Simulation summary

Task: estimate the MACE-MPA-0 (machine-learned potential) result for Sn7STe6 (R-3m).
Answer: bulk modulus 40 GPa

Q: What does MACE-MPA-0 (machine-learned potential) give for ordered Sc0.25In0.5Al0.25N (P2/m, monoclinic)?
A: The bulk modulus is 191 GPa.

Task: estimate the PBEsol result for Ga3AlN3Sb (Cm, monoclinic).
Answer: bulk modulus 125 GPa

Q: What does PET-OMAD-S (machine-learned potential) give for ordered PtSe0.25S0.75 (I-42m, tetragonal)?
A: The bulk modulus is 120 GPa.

Task: estimate the PBEsol result for NbV2B6 (P6/mmm, hexagonal).
Answer: bulk modulus 298 GPa

Task: estimate the BLYP result for MgIn2S4 (P-42m).
Answer: bulk modulus 32 GPa

Task: estimate the MACE-MPA-0 (machine-learned potential) result for ordered InAs0.8P0.2 (Imm2, orthorhombic).
Answer: bulk modulus 56 GPa

Q: What does PBEsol give for ordered Hf2In0.5Al0.5 (P-6m2, hexagonal)?
A: The bulk modulus is 118 GPa.